DFT (r2SCAN) gives Sr2Pd2Al (Fdd2) an elastic constant (C44) of 23.1 GPa, an elastic constant (C55) of 23.7 GPa and an elastic constant (C66) of 32.7 GPa. DFT (r2SCAN) gives Ca2TiTaN4 (P2/m) an elastic constant (C46) of 11.1 GPa. DFT (r2SCAN) predicts that the Ti-Pd compound TiPd2 (Immm) has an elastic constant (C44) of 82.2 GPa, an elastic constant (C55) of 63.2 GPa and an elastic constant (C66) of 102 GPa. DFT (r2SCAN) predicts that BiGe2HfO8 (I-4m2) has an elastic constant (C11) of 316 GPa, an elastic constant (C12) of 66.5 GPa, an elastic constant (C13) of 126 GPa, an elastic constant (C33) of 389 GPa, an elastic constant (C44) of 75.9 GPa and an elastic constant (C66) of 31.4 GPa. DFT (r2SCAN) predicts that rhodium platinum antimonide (RhPt3Sb4) (P2/m) has an elastic constant (C44) of 33.8 GPa, an elastic constant (C55) of 33.5 GPa, an elastic constant (C66) of 34.9 GPa, an elastic constant (C15) of -0.2 GPa, an elastic constant (C25) of 0.3 GPa and an elastic constant (C35) of 0.5 GPa. DFT (r2SCAN) predicts that barium aluminum sulfide (BaAl4S7) (Pmn2_1) has an elastic constant (C44) of 20.3 GPa, an elastic constant (C55) of 18.7 GPa and an elastic constant (C66) of 15.8 GPa. DFT (r2SCAN) predicts that the V-Mo-Rh compound V2MoRh (Cmcm) has an elastic constant (C11) of 382 GPa, an elastic constant (C12) of 149 GPa, an elastic constant (C13) of 155 GPa, an elastic constant (C22) of 359 GPa, an elastic constant (C23) of 172 GPa and an elastic constant (C33) of 359 GPa. DFT (r2SCAN) predicts that AlCuO8P2Rb (P2_1/c) has an elastic constant (C44) of 53.5 GPa, an elastic constant (C55) of 33.8 GPa, an elastic constant (C66) of 40.0 GPa, an elastic constant (C15) of -12.2 GPa, an elastic constant (C25) of -1.3 GPa and an elastic constant (C35) of -6.4 GPa.